## HgAs₂ (mercury arsenide) (No. 164)
r2SCAN+D4 results
energy above competing phases: 24 meV/atom

## TaTe₃ (tantalum telluride) (No. 11)
r2SCAN, from the Fermi surface results
mean plasma frequency: 3.50 eV